Computed values

GGA-PBEsol predicts that In2S3 (No. 44) (uniaxial strain ∥ [100]: -1%) has an energy difference ΔE with respect to the unstrained lattice of 0.548 meV per atom and a σ_uniaxial (tensile > 0) of -0.626 GPa.
WC predicts that rhombohedral NaN3 (R3m starting geometry) has a total energy with respect to the R-3m structure of 0.00 meV per atom.
WC gives Heusler TiCo2Sn (Fm-3m) a total magnetic moment per atom of 0.50 Bohr magnetons per atom. Measurements on it find a saturation moment per atom of 0.482 μB (at 4.2 or 5 K).
HSE predicts that WRuCu2 (No. 119) has an E_f of 0.23 eV atom⁻¹.
PET-MAD-S 1.6 (machine-learned potential) predicts that MgPt2In (No. 123) has a bulk elastic modulus of 138 GPa.
HSE06+BSE gives LuAlCl6 (C2) (remark: doubtful) an Eb (lowest direct exciton) of 1.401 eV, a spectral position of the lowest-energy bright exciton of 4.987 eV and an index of refraction n at a wavelength of 589 nm accounting for electron-hole attraction of 1.865.
PET-OMat-S+D3(BJ) (machine-learned potential) predicts that CsRbK2Cl4 (P2/m) has an E_f of -2.21 eV atom⁻¹.
TM gives Mg3MnSe2Te2 (No. 160) (remark: not the ground state) a total magnetic moment per atom of 0.62 Bohr magnetons per atom.
PET-OMat-S (machine-learned potential) gives Si3Ge2Sn (I-4m2) a shear modulus (VRH average) of 39.96 GPa, a VRH-averaged elastic modulus E of 99.38 GPa, a single-crystal elastic constant C11 of 123.8 GPa, a single-crystal elastic constant C12 of 24.96 GPa, a single-crystal elastic constant C13 of 45.41 GPa and a single-crystal elastic constant C33 of 102.1 GPa.
GGA-PBEsol gives Ti2GaN (No. 160) a θD^el of 630.0 K.
PET-OMAD-S (machine-learned potential) predicts that SrCa2Ga4 (No. 71) (+1.2% equibiaxial strain in (001)) (remark: without LO-TO splitting) has an ω_max(Γ) of 197 cm^-1.
HSE predicts that ordered Ba0.5Sr0.5TaO3 (No. 123) (+3.6% shear deformation between [001] and [110]) has a calculated energy band gap of 0.00 eV.